Calculations on Ge8 S1 Se7 (space group P-1, No. 2) (at 300 K) with r2SCAN+rVV10 yield a κL of 3.7 W/(m K), a lattice contribution to thermal conductivity in the isotopically pure limit of 3.9 W/(m K), a lattice thermal conductivity κL for 100 nm grains of 2.6 W/(m K), a lattice contribution to the thermal diffusivity of 2.2 mm²/s, a CV per unit volume of 1.70 MJ/(m³ K) and a heat-capacity-weighted anharmonic linewidth (% of frequency) of 0.90.